Computed values

1. aluminum antimonide (AlSb) (F-43m), Al-site Ga in the core of the 90° Al-core Shockley partial, Burgers vector 1/6⟨112⟩, line along ⟨110⟩, glide plane (111), core structure: glide set, with the double-period reconstruction, one defect per 17.5 Å of line: DFT (r2SCAN) distance between Ga and its closest neighboring atom at the core, charge 0 2.54 angstrom, Löwdin atomic charge of Ga at the dislocation core (defect charge state 0) -0.24 e, lowest-energy site to core center distance (q = 0) 3.1 angstrom, excess Voronoi volume, in the undecorated dislocation core, of the lowest-energy site for defect charge 0 1.4 %